[r²SCAN] Ta2NbAu in No. 123: heat of formation = -0.06 eV/atom
[r2SCAN+rVV10] RbFeZrSe3 in P21/m: heat of formation = -1.26 eV/atom
[r2SCAN+rVV10] AlAsSe4 in No. 15: heat of formation = -0.36 eV/atom
[r²SCAN] CePa2Pu3N6 in No. 12: heat of formation = -1.72 eV/atom